First-principles data

With LDA, we obtain for ZrSn2S4Te2 (P-3m1) (4 GPa) an electronic DOS in a window of about ±0.2 eV centered on the Fermi energy of 0.384 states/eV per atom.
Calculations on cubic potassium hexafluoroaluminate (+1% equibiaxial strain in (001)) with r2SCAN yield a strain energy per atom of 0.684 meV atom⁻¹ and a mean in-plane normal stress in the tension-positive convention of 1.132 GPa.